Mg2IrSi2 (P4/mbm), neutral Si interstitial, 40-atom cell | PBEsol | density of states within about 0.4 eV of the Fermi level: 0.193 states/eV per atom
Ta2WSnS8 (P1), Se dopant on a S site (Se(S)) (site 4 of 8), 1 of 16 replaced | HSE06 (remark: doubtful: it includes the strain energy of another functional's geometry) | substitution energy: 0.25 eV
SrNiGe3 (I4mm) | r2SCAN+rVV10 | calculated band gap: 0.00 eV
Ca2SOCl2 (C2) | rev-vdW-DF2 (remark: doubtful: the cell and its end members may not have kept one structure) | energy of mixing from CaOCl and CaSCl in the C2/m structure: -43.03 meV/atom